First-principles data

## H in Mo with 10 ppm Ti at 85 °C
PBE with harmonic transition-state theory and trapping results
log10 of the permeation coefficient in mol/(m·s·√Pa): -17.67